| Formula | Space group | System | Method | Minimum optical phonon frequency ω_min at the Γ point (imaginary modes negative) [cm-1] |
|---|---|---|---|---|
| Ta8Cd | I4/mmm | - | PET-OMAD-S (machine-learned potential) | 54.08 |
| Ru2NiAl | P4/mmm | - | PET-OMat-S (machine-learned potential) | 51.34 |
| La2Pd4Pt2In | C2/m | - | PET-OMat-S (machine-learned potential) | 29.22 |
| Ga5AlP4As2 | Cm | - | PET-OMat-S (machine-learned potential) | 62.70 |
| AuGaTe2 | I4/mcm | - | PBEsol | -70.87 |
| VRuNiSi3 | R3m | - | PET-OMat-S (machine-learned potential) | 118.0 |
| Li2HPSe4 | P1 | - | PET-OMat-S (machine-learned potential) | 56.34 |
| ZnPb3S3Se | R3m | - | SevenNet-l3i5 (machine-learned potential) | -27.86 |
| Ag2HgSnSe3Te | Cm | - | r²SCAN | 16.63 |
| Be2Si2P3As | C2 | - | PBEsol | 152.1 |
| C4H8N10O8 | P-1 | - | r2SCAN+D3(BJ) | 52.63 |
| ZnSe | P63mc | -1.6% uniaxial strain along [11-20] | PBEsol | 20.50 |
| Au2AgSb | P4/mmm | - | PET-OMat-S (machine-learned potential) | 51.04 |
| MgHfBi | P4/nmm | - | PET-OMat-S (machine-learned potential) | 50.97 |
| LaAg3O4 | Pm-3n | - | HSE06 | -88.46 |
| V6CuCo | Pm-3 | - | SevenNet-l3i5 (machine-learned potential) | 152.1 |